Simulation summary

1. RbAlPH (P63mc, No. 186), ε_biax = +1.5% in the (0001) plane: DFT-r2SCAN (remark: without LO-TO splitting) highest Γ-point phonon frequency 1705 cm^-1